With GGA-PBEsol, we obtain for Ta3WAs4 [Cm, monoclinic] a near-Fermi-level density of states (DOS, window half-width ≈ 0.4 eV) of 0.423 states/eV per atom and an energy relative to the ordered Cc structure of -0.051 meV/atom.
With r²SCAN, we obtain for ZrNbCN [P4/mmm] a near-Fermi-level density of states (DOS, window half-width ≈ 0.4 eV) of 0.351 states/eV per atom.
Calculations on V3W4 [R-3, rhombohedral] with r²SCAN yield a near-Fermi-level density of states (DOS, window half-width ≈ 0.4 eV) of 0.757 states/eV per atom.
With MS-B86bl, we obtain for ordered Cs0.5Rb0.5F2 [Cmmm, orthorhombic] a near-Fermi-level density of states (DOS, window half-width ≈ 0.4 eV) of 0.728 states/eV per atom.
With HSE, we obtain for Mn5Ga2Ge [I-4m2, tetragonal] (+2% biaxial strain parallel to (001)) (remark: not the ground state) a near-Fermi-level density of states (DOS, window half-width ≈ 0.4 eV) of 0.392 states/eV per atom and a largest atomic spin magnetic moment of 4.466 μB.
With r²SCAN, we obtain for Nb6Re7 [R-3m, rhombohedral] a near-Fermi-level density of states (DOS, window half-width ≈ 0.4 eV) of 0.894 states/eV per atom.
Calculations on Sc2IrCrO8 [Cmmm, orthorhombic] with r²SCAN yield a near-Fermi-level density of states (DOS, window half-width ≈ 0.4 eV) of 0.324 states/eV per atom, a degree of spin polarisation around EF of 59.61 % and a largest atomic spin magnetic moment of 1.728 μB.
With GGA-PBEsol, we obtain for ordered NbSe0.5S0.5 [Fmm2, orthorhombic] a near-Fermi-level density of states (DOS, window half-width ≈ 0.4 eV) of 0.650 states/eV per atom and an E_rel (reference: Pmm2 ordering, 25% unlike pairs) of 10.32 meV/atom.